Simulation summary

Task: estimate the r2SCAN + SOC result for W<sub>2</sub>MnNi<sub>9</sub> intermetallic (P4/mmm).
Answer: anisotropy constant K 0.61 MJ/m³, anisotropy energy E<sub>ani</sub> 0.26 meV per magnetic atom, magnetocrystalline anisotropy field μ₀H_A 2.6 T, magnetic hardness parameter κ 1.49 and theoretical maximum energy product 69 kJ/m³

Task: estimate the r2SCAN + SOC result for MgVF5 (P21/c).
Answer: anisotropy constant K 0.026 MJ/m³ and anisotropy energy E<sub>ani</sub> 0.014 meV per magnetic atom

Q: What does GW (G0W0@r2SCAN) give for Pb4Zr3TiO12 (I4mm)?
A: The calculated band gap is 3.6 eV.

Q: What does r2SCAN+rVV10 give for a Sn(100)/α-silicon nitride-structured Si<sub>3</sub>N<sub>4</sub>(10−10) stack (remark: this method failed its lab check)?
A: The W<sub>sep</sub> is 1.36 J m⁻².

Task: estimate the r2SCAN+rVV10 result for KPu<sub>2</sub>Br<sub>6</sub> (potassium plutonium bromide) (P-31m).
Answer: calculated band gap 0.3 eV

Q: What does r2SCAN+rVV10 with HSE06 band edges give for PbI<sub>2</sub>/W<sub>0.25</sub>Mo<sub>0.75</sub>S<sub>2</sub> bilayer?
A: The band offset CBM(PbI<sub>2</sub>) − CBM(Mo<sub>0.75</sub>W<sub>0.25</sub>S<sub>2</sub>) is -0.240 eV.

Task: estimate the r2SCAN + SOC result for LaInS3 (Pnma) (remark: The undoped crystal's own electrons and holes change the coefficient by 10 μV/K or more up to 10¹⁸ per cm³ at 900 K, and the second set's often at heavier doping and lower temperature too. Those values hang on the gap, and on giving electrons and holes the same relaxation time. r2SCAN usually makes a gap too narrow. HSE06 gives these bands a gap of 1.79 eV).
Answer: 600 K intrinsic carrier concentration 4.8e+14 cm⁻³

Task: estimate the r2SCAN + SOC result for ThCo2Ge2 (I4/mmm).
Answer: anisotropy constant K -2.02 MJ/m³ and anisotropy energy E<sub>ani</sub> -0.52 meV per magnetic atom

Task: estimate the r2SCAN+rVV10 result for Ba<sub>6</sub>IrO<sub>2</sub> (barium iridium oxide) (C2/m).
Answer: g(E<sub>F</sub>) 0.44 per eV per atom

Q: What does r2SCAN + SOC give for electrons in CaRhIn<sub>4</sub> intermetallic (Pmma) (remark: The undoped crystal's own electrons and holes change the coefficient by 10 μV/K or more up to 10²¹ per cm³ at 300 K, up to 10²¹ at 600 K and up to 10²¹ at 900 K, and the second set's often at heavier doping and lower temperature too. Those values, of which some even have their sign reversed, hang on the overlap, and on giving electrons and holes the same relaxation time. HSE06 gives these bands no gap)?
A: The thermopower S with 1e+18 carriers/cm³ at room temperature is 1 μV K⁻¹, the thermopower S with 1e+19 carriers/cm³ at room temperature is 1 μV K⁻¹ and the thermopower S with 1e+20 carriers/cm³ at room temperature is 2 μV K⁻¹.

Task: estimate the r2SCAN + SOC result for holes in Bi3AsSe3 (P21/m) (remark: The undoped crystal's own electrons and holes change the coefficient by 10 μV/K or more up to 10¹⁹ per cm³ at 300 K, up to 10²⁰ at 600 K and up to 10²⁰ at 900 K, and the second set's often at heavier doping and lower temperature too. Those values, of which some even have their sign reversed, hang on the gap, and on giving electrons and holes the same relaxation time. r2SCAN usually makes a gap too narrow. HSE06 gives these bands a gap of 0.04 eV).
Answer: thermopower S with 1e+18 carriers/cm³ at 600 K -26 μV K⁻¹ and thermopower S with 1e+19 carriers/cm³ at 600 K 32 μV K⁻¹

Task: estimate the HSE06 + SOC result for holes in silver(III) oxide (Fdd2).
Answer: thermopower S with 1e+18 carriers/cm³ at 900 K 832 μV K⁻¹, thermopower S with 1e+19 carriers/cm³ at 900 K 636 μV K⁻¹, thermopower S with 1e+20 carriers/cm³ at 900 K 438 μV K⁻¹ and thermopower S with 1e+21 carriers/cm³ at 900 K 248 μV K⁻¹

Q: What does r2SCAN+rVV10 give for the 197Au Mössbauer spectrum of C12H16AuS8 (P1)?
A: The quadrupolar splitting for Au is 2.06 mm/s, the principal EFG component V<sub>zz</sub> at the Au site is 18.6 ×10²¹ V/m² and the η<sub>Q</sub>(Au) is 0.52.

Task: estimate the r²SCAN result for the 193Ir Mössbauer spectrum of La<sub>6</sub>Ru<sub>2</sub>Ir intermetallic (C2/m).
Answer: quadrupolar splitting for Ir 5.00 mm/s, principal EFG component V<sub>zz</sub> at the Ir site 29.0 ×10²¹ V/m² and η<sub>Q</sub>(Ir) 0.87

Q: What does r²SCAN give for the 197Au Mössbauer spectrum of Y<sub>2</sub>Pt<sub>4</sub>AuGe<sub>3</sub> (yttrium platinum gold germanide) (P-4m2)?
A: The quadrupolar splitting for Au is -1.66 mm/s, the principal EFG component V<sub>zz</sub> at the Au site is -15.7 ×10²¹ V/m² and the η<sub>Q</sub>(Au) is 0.00.

Q: What does r²SCAN give for a neutral Pb vacancy defect in Dy<sub>2</sub>Pd<sub>2</sub>Pb intermetallic (P4/mbm) (Pb-rich chemical potentials) (remark: ends as Pd on Pb's site, 4.8 Å from a vacancy of Pd)?
A: The E<sub>f</sub> is 1.8 eV.

Q: What does HSE06 + SOC give for electrons in PbBi<sub>4</sub>Te<sub>7</sub> (lead bismuth telluride) (P-3m1)?
A: The thermopower S with 1e+19 carriers/cm³ at 900 K is -24 μV K⁻¹.

Q: What does r²SCAN give for UVC<sub>2</sub> (uranium vanadium carbide) (Pnma)?
A: The energy of the lowest-lying plasmon is 9.89 eV and the width of the energy range where the principal components of Re ε differ in sign is 0.00 eV.

Q: What does r²SCAN give for the 193Ir Mössbauer spectrum of CuPdIrS<sub>4</sub> (copper palladium iridium sulfide) (Imma)?
A: The quadrupolar splitting for Ir is -1.73 mm/s, the principal EFG component V<sub>zz</sub> at the Ir site is -11.2 ×10²¹ V/m² and the η<sub>Q</sub>(Ir) is 0.13.

Q: What does r2SCAN + SOC give for Y<sub>2</sub>Ni<sub>15</sub>Ir<sub>2</sub> intermetallic (R-3m)?
A: The anisotropy constant K is -4.51 MJ/m³ and the anisotropy energy E<sub>ani</sub> is -0.40 meV per magnetic atom.

Q: What does r2SCAN + SOC give for FePt<sub>3</sub> intermetallic (I4/mmm)?
A: The anisotropy constant K is -6.09 MJ/m³ and the anisotropy energy E<sub>ani</sub> is -2.2 meV per magnetic atom.
In the lab, FePt3 (chemically disordered, Fm-3m) shows a magnetic anisotropy constant of 0.006 MJ/m³ (film, uniaxial Ku, disordered by ion irradiation).

Q: What does r²SCAN give for CuAlGeS4 (I-4)?
A: The u<sub>rms</sub>,∥c(Cu, 298 K) is 0.115 Å, the root-mean-square displacement of copper perpendicular to the c axis at 298 K is 0.120 Å, the u<sub>rms</sub>,∥c(Al, 298 K) is 0.092 Å, the root-mean-square displacement of aluminum perpendicular to the c axis at 298 K is 0.091 Å, the u<sub>rms</sub>,∥c(Ge, 298 K) is 0.081 Å and the root-mean-square displacement of germanium perpendicular to the c axis at 298 K is 0.092 Å.

Task: estimate the r²SCAN result for a random alloy of Y<sub>0.625</sub>Gd<sub>0.375</sub>AlO<sub>3</sub> (Pnma).
Answer: spin magnetisation per atom 0.00 μB per atom

Task: estimate the r2SCAN+rVV10 result for Ag2ZnSnTeS3 (Cm).
Answer: RMS atomic displacement (S, a axis, 298 K) 0.135 Å, u<sub>rms</sub>(S) along b at 298 K 0.128 Å and u<sub>rms</sub>,∥c(S, 298 K) 0.125 Å

Task: estimate the r²SCAN result for SrPt<sub>2</sub>Ga<sub>2</sub> intermetallic (I4/mmm).
Answer: principal EFG component V<sub>zz</sub> at the Pt site -12.5 ×10²¹ V/m² and η<sub>Q</sub>(Pt) 0.00

Task: estimate the r²SCAN result for the 193Ir Mössbauer spectrum of Nb<sub>5</sub>Ir intermetallic (Cmmm).
Answer: quadrupolar splitting for Ir 1.42 mm/s, principal EFG component V<sub>zz</sub> at the Ir site 8.49 ×10²¹ V/m² and η<sub>Q</sub>(Ir) 0.73

Task: estimate the r2SCAN+rVV10 result for arsenene/MgAl<sub>2</sub>Se<sub>4</sub> bilayer.
Answer: interface dipole Δ 0.101 eV

Q: What does r²SCAN give for ScIrAl intermetallic (Pnma)?
A: The principal EFG component V<sub>zz</sub> at the Ir site is 9.53 ×10²¹ V/m² and the η<sub>Q</sub>(Ir) is 0.60.

Q: What does r²SCAN give for Ta3C (R-3m)?
A: The energy of the lowest-lying plasmon is 19.72 eV.

Task: estimate the HSE result for a substitutional P impurity at the Si site in 4H-silicon carbide (P6<sub>3</sub>mc) (crystallographic site 2a located at 0, 0, 0) (remark: further charges may be stable).
Answer: (+/0) CTL above the VBM 3.09 eV
When SiC (4H, P63mc) is measured, the defect level below the conduction band is 93 meV (for P, 300 K, donor, cubic site).

Q: What does r2SCAN+rVV10 give for magnesium telluride (R3m)?
A: The one-dimensional rms displacement of Mg atoms at 0 K is 0.064 Å and the one-dimensional rms displacement of Te atoms at 0 K is 0.045 Å.

Q: What does r²SCAN give for Ba<sub>2</sub>BiIrO<sub>6</sub> (barium bismuth iridium oxide) (P-1)?
A: The principal EFG component V<sub>zz</sub> at the Ir site is -31.5 ×10²¹ V/m², the η<sub>Q</sub>(Ir) is 0.30, the magnitude of the Ir quadrupole coupling constant is 622 MHz and the highest Ir NQR frequency is 316 MHz.